1. ordered Hf0.5Zr0.5O2 (Pc), S replacing O (S_O), O position, neighbour shell 2 Hf + 1 Zr averaging 2.11 Å, spin moment 0 μB at q = +2, 1 μB at q = +1, metastable at q = +1: HISS + one-dimensional multiphonon theory with HSE06 coupling (remark: a lower electronic state was found; one charge is never the lowest (negative U); the carrier changes its orbital on the way; one vibration describes it poorly; the host also self-traps holes; such values missed their lab check badly, and real capture can be far faster) σ_p (direct multiphonon, 300 K, q = +1) 1e-16 cm²
2. α-quartz SiO2(10-10) with 7.6 × 10¹⁴ vicinal silanols cm⁻², etch step (*O)2SiF2 + Cl2(g) → (*O)SiClF2 + *OCl (Cl2 breaking the Si-O back bond; once the site has reacted with 1 HF), periodic slab with a lateral area of 1.31 nm²: transition-state theory on rev-vdW-DF2//r2SCAN+rVV10 (remark: r2SCAN+rVV10 missed its lab check on barriers; a lower path may exist) log₁₀ of the barrier-crossing rate (s⁻¹ per free site) from the gas phase at 25 °C and 1 Torr -41.1, log₁₀ of the barrier-crossing rate (s⁻¹ per free site) from the gas phase at 250 °C and 1 Torr -22.6, log₁₀ of the barrier-crossing rate (s⁻¹ per free site) from the gas phase at 600 °C and 1 Torr -12.6, log₁₀[k(25 °C)/s⁻¹] for reaction from the adsorbed complex -36.2, log₁₀[k(250 °C)/s⁻¹] for reaction from the adsorbed complex -15.6, log₁₀[k(600 °C)/s⁻¹] for reaction from the adsorbed complex -4.6